PBEsol+D3(BJ) gives strontium hexafluoroplumbate (space group #148) (remark: doubtful: it includes the strain energy of another functional's geometry) an energy of formation of -2.71 eV/atom.
HSE06 hybrid DFT predicts that RbCdIrBr6 (space group #149) has an energy of formation of -1.03 eV/atom.
revTPSS predicts that Hg5S3Te2 (space group Imm2) (remark: doubtful: it includes the strain energy of another functional's geometry) has an energy of formation of -0.07 eV/atom.
DFT-LDA gives LaPd5Al2 (space group #139) (remark: doubtful: it includes the strain energy of another functional's geometry) an energy of formation of -0.88 eV/atom.